Computed values

When rhombohedral BaTiO3 (ε_[0001] = -1.5%, uniaxial) is calculated with revPBE, the mh* (harmonic average over directions) is 1.237 m_0.
When monoclinic ZrO2 is calculated with DFT (PBEsol) (remark: doubtful), the mh* (harmonic average over directions) is 2.677 m_0.